LiNi3Ga4 (space group R-3m) by r2SCAN => calculated band gap 0.0 eV
SrSc4Si5O17 (space group P21/m) by r²SCAN+rVV10 => calculated band gap 5.1 eV
Ba16ZrSn7O32 (space group C2/m) by r²SCANh => calculated band gap 4.5 eV
barium gallate (space group P21/c) by HSE06 => calculated band gap 5.0 eV
BiAlS3 (space group Ama2) by HSE06+D3 => calculated band gap 2.6 eV
MgZnO2 (space group P3m1) by HSE06 => calculated band gap 3.5 eV; vs expt.: Mg0.5Zn0.5O (alloy): band gap = 4.5 eV (film)
Cs3CuS2 (space group R-3c) by r²SCAN+rVV10 => calculated band gap 2.2 eV
CdInGeAs3 (space group Cm) by HSE06 => calculated band gap 0.0 eV
BiAuW2O8 (space group C2/m) by HSE06 => calculated band gap 3.4 eV
BaCdSe2 (space group Pnma) by HSE06 => calculated band gap 2.1 eV
HfSn2F8 (space group C2/m) by HSE06 => calculated band gap 5.1 eV
ordered Sr0.5Ca0.5TiO3 (space group Pmc21) by HSE06 => calculated band gap 3.9 eV